Computed values

crystal, symmetry, functional, Im ε_inter at ħω = 3 eV, Im ε_inter at ħω = 5 eV
PdAg4Au3, C2/m, r²SCAN, 6.5, 4.4